Computed values

Formula  Case  Method  Remark  Result
α-cristobalite SiO2(101) with 2.4 OSiMe3 and 2.4 OH per nm²  etch step (*O)Si(CH3)3 + HF(g) + H2O(g) → *OH + H2O(g) + SiF(CH3)3(g) (HF breaking the last Si-O back bond, with H2O as the proton's relay), 1.63 nm² cell  r2SCAN+rVV10  not checked against measurements  E_ads of both molecules together before reaction (negative if bound) -1.49 eV; reaction energy ΔE = E(separated products) − E(separated reactants) -0.41 eV; reaction energy from the separated reactants to the adsorbed products, before desorption -1.36 eV; energy required to desorb both product molecules into the gas phase 0.95 eV
β-Si₃N₄(0001) (OH: 6.0 nm⁻², NH: 6.0 nm⁻²)  etch step (*N)2(*NH)Si(OH) + H2O(g) + H2O(g) → (*N)(*NH)Si(OH)2 + *NH + H2O(g) (H2O breaking the Si-N back bond (to *N), with a second H2O as the proton's relay), 1.50 nm² cell  HSE06-D3(BJ)//r2SCAN+rVV10 with a ωB97M-V cluster correction  not checked against measurements; the surface is metastable, as it has a lower form  energy of co-adsorption of both molecules prior to reaction (exothermic negative) -1.13 eV; reaction energy ΔE_r (free reactants → free products) 0.56 eV; reaction energy from separated reactants to adsorbed products 0.13 eV